First-principles data

Formula & Case & Method & Remark & Binding energy (positive if bound) relative to a free NH radical (charge +2 before and after) [eV] & Binding energy (positive if bound) relative to a free NH radical (Fermi level at the VBM of amorphous InGaZnO4) [eV] \\
\hline
oxygen vacancy after NH addition in the near-interface region of an all-amorphous SiO$_2$-on-InGaZnO$_4$ stack (model #2) & 0.5 Å into the a-InGaZnO$_4$ from interface 2 & HSE06 & one site in one model; the defect moves or rebonds away from this site; a lower structure may be missing; the passivant doesn't stay bonded at the defect; not checked against measurements & 1.75 & 1.75 \\